Calculated properties

formula & symmetry & method & closest H–F contact distance [Å] & closest Ra–F contact distance [Å] \\
\hline
Ra(HF2)2 & Fddd & r²SCAN & 1.14 & 2.77 \\